First-principles data

With DD-RSH-CAM, we obtain for Gd on the B site (GdB) in hexagonal boron nitride (remark: 4f levels left out) a (+/0) CTL above the VBM of 1.34 eV, a (+/0) CTL below the CBM of 5.39 eV, a (0/-) CTL above the VBM of 5.86 eV and a (0/-) CTL below the CBM of 0.87 eV.
Calculations on one impact of a neutral 4 eV Xe atom on bare Pt(111) slab (polar angle of incidence 45°, impact parameters of 0.92 Å and 1.05 Å with respect to two first-layer Pt atoms, surface temperature 0 K, depth counted downward from the top host atom) with r2SCAN molecular dynamics (remark: one trajectory, not a mean) yield an Ek(slab) after 400.1 fs of 0.79 eV.
With RPBE//r2SCAN+rVV10, we obtain for the reaction Cl(g) + H* → HCl(g) (abstraction by a radical) at a surface Ge atom next to Si on Si(001)-(2×1):H (cell cross-section 2.36 nm² parallel to the surface) (remark: not checked against measurements) an overall reaction energy, from separated reactants to separated products of -1.47 eV, a reaction energy ΔE, separated reactants → adsorbed products (before desorption) of -1.40 eV and an energy required to desorb the gaseous product of -0.07 eV.
Calculations on Al on Si's site next to B on Si's site in α-quartz SiO2 (P3221) (charge -1, spin 1/2, about C1 symmetry, nucleus: Al with 4 O at 1.70 to 1.84 Å, part of the defect, 1.84 Å from the atom with the most spin) with HSE06 (remark: HSE06, which gave the structure, may spread the hole too far) yield an e²qQ/h of ²⁷Al of 9.24 MHz, an asymmetry parameter η of 0.32, an integrated spin magnetization in the atom's Voronoi volume of -0.003 electrons, an atomic s spin population ρs (PAW sphere) of -0.003 electrons, a net p-electron spin within the atom's projector augmented-wave sphere of -0.005 electrons and an atomic d spin population ρd (PAW sphere) of 0.001 electrons.
Calculations on the recoil ejection of SiH from the surface of Si(100)-(2×1), with one NH2 and one H on each dimer, and every NH2 on the same side of the row (1.18 nm² cell, 0 K, one simulation of a 9.659 eV kick along the outward normal to the whole SiH unit, which is anchored by 3 Si-Si bonds and whose Si sits 2.28 Å below the top atom) with r2SCAN molecular dynamics yield a spin magnetic moment within the atom-centered spheres of the SiH at 6.85 fs into the trajectory of 0.00 μ_B, a spin magnetic moment within the atom-centered spheres of the SiH at 14.22 fs into the trajectory of 0.00 μ_B, a spin magnetic moment within the atom-centered spheres of the SiH at 22.77 fs into the trajectory of 0.00 μ_B, a spin magnetic moment within the atom-centered spheres of the SiH at 33.27 fs into the trajectory of 0.40 μ_B, a spin magnetic moment within the atom-centered spheres of the SiH at 46.27 fs into the trajectory of 0.37 μ_B and a spin magnetic moment within the atom-centered spheres of the SiH at 62.04 fs into the trajectory of 0.00 μ_B.
Calculations on the reaction MoH2Cp2* + H* → MoH2(Cp)* + CpH* on Si-terminated Mo3Si(110) with optB88-vdW//rev-vdW-DF2 (remark: this method puts whole depositions too far uphill) yield a reaction energy with each species adsorbed separately of -1.52 eV.
Calculations on an N atom (in C4H12NSi; bonded to 2 C and Si, and to Al of the surface) of the adsorbed product of the step SiMe2(NMe2)2 → SiMe2(NMe2)* + NMe2* on pristine α-Al2O3(0001) (0.73 nm⁻² coverage) with HSE06 ΔSCF on r2SCAN+rVV10 geometries (remark: not checked against measurements; the product may have lower forms) yield a N 1s BE shift referenced to N attached to 2 C and one Si in BDMADMS vapor of 1.01 eV.
With r2SCAN, we obtain for substitutional Si on the Ni sublattice paired with a single Ni vacancy in nickel monosilicide (NiSi) (Pnma, orthorhombic) (remark: not checked against measurements; a lower path may exist) a migration volume ΔVm along [001] of 3.8 Å^3, a Vineyard attempt frequency along c of 89 THz and an absolute value of the imaginary vibrational frequency at the transition state for the jump along the c axis of 2.2 THz.
With LAK on r2SCAN geometries, we obtain for an O atom (neighbours Ga at 1.85 Å (which has 4 O), In at 2.03 Å (4 O), In at 2.13 Å (5 O); 5.2 Å from the defect) at an O vacancy holding one H (charge 0; as H on metal; the missing O was bonded to 1 In and 2 Ga; nearest metals Ga at 1.9 Å, In at 2.1 Å, Ga at 2.6 Å, Zn at 2.7 Å and In at 3.3 Å) in amorphous InGaZnO_x (In/Ga/Zn molar ratio 1/2/1) (remark: not checked against measurements; a learned potential made the glass; this form is never the stable one in HSE06) an oxygen-17 isotropic hyperfine coupling (HFC) of -25.6 MHz, a principal value of A(¹⁷O) with the smallest magnitude of -17.3 MHz, an intermediate-magnitude principal component of the oxygen-17 hyperfine interaction of -17.6 MHz and a ¹⁷O hyperfine principal value (largest in magnitude) of -42.0 MHz.
With rev-vdW-DF2, we obtain for Cu(iPr-amd) adsorbed on Al-terminated θ-CuAl2(001) precovered with 3.8 CH3 per nm² (1.83 nm² cell, iPr-amd: N,N'-diisopropylacetamidinate) (remark: the surface itself rearranges; the layer rearranges into a lower form than its reference; the search may have missed a lower arrangement of the layer) a q_Bader(ads) of -1.24 e, a ΔΦ_ads of -0.67 eV and an ω_max of the adsorbate (harmonic) of 3147 cm-1.
Calculations on a Ga vacancy (VGa) in IGZO (InGaZnO4) (P2/m, monoclinic) (Ga and Zn ordered in rows, charge -2, spin 1/2, about Cs symmetry, nucleus: Zn with 4 O at 1.95 to 2.01 Å, 1.97 Å from the atom with the most spin, mean of 2 alike) with HSE06 (remark: this charge is never the stable one; a lower, rearranged state exists; the state is in doubt) yield an integrated spin magnetization in the atom's Voronoi volume of 0.007 electrons, an atomic s spin population ρs (PAW sphere) of -0.004 electrons, a net p-electron spin within the atom's projector augmented-wave sphere of -0.005 electrons and an atomic d spin population ρd (PAW sphere) of 0.015 electrons.
With CCSD(T)//ωB97X-D3(BJ), we obtain for gaseous Ni(N2) (name: (dinitrogen)nickel) (remark: not checked against measurements) an EA_v of 0.42 eV and a vertical detachment energy (VDE) of the anion as a loosely bound fragment complex of 1.20 eV.
With r2SCAN-D4//PBE0-D3(BJ), we obtain for the gas-phase reaction GaH2F → GaH + HF (remark: not checked against measurements) a single-step enthalpy barrier at 298 K of 216.6 kJ mol⁻¹.
With ωB97M-V//ωB97X-D3(BJ), we obtain for the vapor-phase conversion of MoCl4 and SiH(CH3)3 into MoHCl3 and SiCl(CH3)3 by exchange of ligands a transmission coefficient κ (Eckart tunneling, highest TS, 100 °C) of 1, a transmission coefficient κ (Eckart tunneling, highest TS, 200 °C) of 1, a transmission coefficient κ (Eckart tunneling, highest TS, 300 °C) of 1 and a transmission coefficient κ (Eckart tunneling, highest TS, 400 °C) of 1.
Calculations on the aqueous [Ba(H2O)9]²⁺ ion (capped square antiprismatic, singlet) with B3LYP-D4/C-PCM with no outer waters yield a maximum harmonic vibrational wavenumber of 3850 cm-1.
With r2SCAN ΔSCF, we obtain for a C–C defect pair (CSi–CN) in beta-silicon nitride (charge -1, on the N site with 3 Si at 1.73 to 1.74 Å, atom: Si with 3 N at 1.73 to 1.75 Å and 1 C at 1.81 Å, 1.8 Å from the defect) (remark: such values missed their lab check; the frozen core may make Si's shifts 10 to 20% too large) a Si 2p core-level shift (CLS) referenced to the ideal bulk crystal of -1.07 eV, a Si 2p initial-state CLS vs. defect-free bulk of -0.94 eV and a screening contribution to the Si 2p binding-energy shift with respect to the pristine crystal of -0.13 eV.